Simulation summary

crystal	system	theory	remark	R(H-F) in the transition-state geometry, new bond [Å]	TS bond length of the O–H bond that is cleaved [Å]	TS bond length of the Ge–F bond that is cleaved [Å]	lower bound on the imaginary frequency of the transition state [cm-1]
amorphous SiO2 with 4.1 OH groups per square nanometer	reaction O-H* + O-GeF3* → (O)2GeF2* + HF (later ligand exchange; following O-H* + GeF4 → O-GeF3* + HF; the grafted Ge is bonded to one O and one OH of the surface), surface supercell of 1.45 nm²	r2SCAN+rVV10	one patch of a glass that a learned potential made	1.19	1.19	1.96	753